Computed values

| Formula | Case | Theory | Remark | Result |
|---|---|---|---|---|
| isolated slab with 2 metal-atom layers built from bulk P42/nmc HfO2 in the (110) orientation | Miller indices referred to a 3.6 × 3.6 × 5.2 Å cell, 2 H2O adsorbed per 26 Å² surface cell on each side | r2SCAN on r2SCAN+rVV10 geometries | not checked against measurements | energy relative to the bulk monoclinic (P21/c) phase and free H2O at 0 K -71.0 meV per cation; energy of the crystal that it was cut from relative to the bulk monoclinic (P21/c) phase 147.5 meV per cation |
| Pbcn Hf0.5Zr0.5O2 (010) slab in vacuum (6 cation layers) | 1 H2O adsorbed on each side of the slab per 26 Å² cell, Hf and Zr on alternating planes, indexed to a 4.9 × 5.7 × 5.2 Å bulk cell | r2SCAN on r2SCAN+rVV10 geometries | not checked against measurements; it may have no barrier to the lower form; only metastable | energy relative to the bulk monoclinic (P21/c) phase and free H2O at 0 K 272.0 meV per cation |
| Pbcn ZrO2 (100) slab in vacuum (6 cation layers) | Miller indices referred to a 5.0 × 5.6 × 5.2 Å cell, 2 H2O adsorbed per 29 Å² surface cell on each side | r2SCAN on r2SCAN+rVV10 geometries | not checked against measurements; the Pbcn crystal isn't quite a minimum | energy relative to the bulk monoclinic (P21/c) phase and free H2O at 0 K 77.1 meV per cation |